DFT results

At the PET-OMat-S (machine-learned potential) level, Ga4AlAsSb4 (Imm2) (remark: without LO-TO splitting) shows a highest zone-center phonon of 328 cm⁻¹.